{"compound": "excess V atom in non-crystalline W4N", "system": "initially placed in the largest voids and relaxed, averaged over sites", "method": "r2SCAN", "remark": "a learned potential made the glass", "Bader charge of V (at the easiest hop's saddle) [e]": 0.97, "Bader volume of V (at the easiest hop's saddle) [Å³]": 9.8, "magnetic moment of V (at the easiest hop's saddle) [μB]": 0, "distance from V to its nearest atom (at the easiest hop's saddle) [Å]": 1.94}
{"compound": "NbSi2", "space_group": "P6222", "system": "V migration by the vacancy mechanism, on Nb's site, paired with a vacancy of Nb", "method": "r2SCAN", "Bader charge of V (in the lowest state) [e]": 0.91, "magnetic moment of V (in the lowest state) [μB]": 0, "relaxation volume (in the lowest state) [Å³]": -10.5, "shortest V-Si distance (in the lowest state) [Å]": 2.52, "shortest V-Nb distance (in the lowest state) [Å]": 3.23}